Simulation summary

Pd6B (C2/c), temperature: 300 by Boltzmann equation in r2SCAN => mean relative phonon linewidth at 300 K (BTE, r2SCAN) 2.29 %, ratio of coherence conductivity κc to total lattice thermal conductivity κL at 300 K (BTE with the r2SCAN functional) 12.66 %